First-principles data

DFT (PBEsol) run on C at the asymmetric 61.9° grain boundary (1 -5 5)/(-7 -1 1) (Σ17) in bcc Mo, lowest arrangement found, 1.41 solute atoms per nm² (remark: not checked against measurements) finished: ΔE_seg averaged per solute atom, reference most stable site in bulk Mo (negative = bound) = -2.44 eV